DFT results

r2SCAN predicts that BeZn$_4$Se$_2$Te$_3$ (space group #8) has an electron effective mass m* of 0.14 mₑ.